Q: What does r2SCAN+D3(BJ) give for Cs substituting for K (Cs_K) in rock-salt potassium hydride (1 of 16 replaced) (remark: doubtful: it includes the strain energy of another functional's geometry)?
A: The substitution energy E_sub is 0.3 eV.

Q: What does MACE-MPA-0 (machine-learned potential) give for Ge substituting for Si in Sc3Zn4Si2 (space group P31m) (1 in 6)?
A: The substitution energy E_sub is 0.0 eV.

Task: estimate the DFT-LDA result for Te substituting for Se (Te_Se) (4-fold site) in BiCuSe2 (space group Pnma) (1 of 16 replaced) (remark: doubtful: it includes the strain energy of another functional's geometry).
Answer: substitution energy E_sub 0.3 eV

Task: estimate the r2SCAN+SOC result for Sb substituting for Sn (Sb_Sn) (site 3 of 5) in SiSn (space group C2) (1 of 15 replaced) (remark: doubtful: it includes the strain energy of another functional's geometry).
Answer: substitution energy E_sub 0.5 eV

Q: What does HSE give for Al substituting for Sn (Al_Sn) in SnPt3La (space group P2) (1 of 6 replaced) (remark: doubtful: it includes the strain energy of another functional's geometry)?
A: The substitution energy E_sub is -0.7 eV.

Task: estimate the r2SCAN+SOC result for Na substituting for Ba in Ba2Nb5O9 (space group P4/mmm) (1 in 4).
Answer: substitution energy E_sub 2.2 eV

Task: estimate the r²SCAN result for Ga substituting for Ni (Ga_Ni) in L12 Ni3Mn (space group Pm-3m) (1 of 24 replaced).
Answer: substitution energy E_sub -0.6 eV

Q: What does MS0 give for Al substituting for Ga (Al_Ga) (site 3 of 3) in Ga5InSb6 (space group P-4m2) (1 of 10 replaced) (remark: doubtful: it includes the strain energy of another functional's geometry)?
A: The substitution energy E_sub is -0.2 eV.

Task: estimate the MACE-MPA-0 (machine-learned potential) result for Al substituting for Ru (Al_Ru) in L12 Ru3Nb (space group Pm-3m) (1 of 24 replaced).
Answer: substitution energy E_sub -1.1 eV

Q: What does N12 give for Nb substituting for Hf in HfNiP (space group Pnma) (1 in 8) (remark: doubtful: it includes the strain energy of another functional's geometry)?
A: The substitution energy E_sub is 0.6 eV.

Task: estimate the r²SCAN result for Cu substituting for Cd (Cu_Cd) (next to 4 Se) in HgCd4S3Se2 (space group Cm) (1 of 12 replaced).
Answer: substitution energy E_sub 1.6 eV

Q: What does WC give for Si substituting for As (12-fold site) in Ca2Mg5As3N2 (space group I4/mmm) (1 in 12) (remark: doubtful: it includes the strain energy of another functional's geometry)?
A: The substitution energy E_sub is 2.0 eV.

Task: estimate the BEEF-vdW result for In substituting for Hg (In_Hg) (next to 2 Se and 2 Te) in Hg4Cd2Se3Te3 (space group Cm) (1 of 12 replaced) (remark: doubtful).
Answer: substitution energy E_sub -0.6 eV

Q: What does r²SCAN give for Cu substituting for Co (Cu_Co) (site 2 of 3) in Co3FeY2Si4 (space group P-4m2) (1 of 12 replaced)?
A: The substitution energy E_sub is 0.8 eV.

Task: estimate the GGA-PBEsol result for Ni substituting for Co (next to 2 Cu and 6 Sn) in Co2AuCu3Sn6 (space group P312) (1 in 6).
Answer: substitution energy E_sub -0.3 eV

Q: What does r²SCAN give for Co substituting for Pd (Co_Pd) (5-fold site) in AgPd3Ca2Sb4 (space group C222) (1 of 9 replaced)?
A: The substitution energy E_sub is 1.0 eV.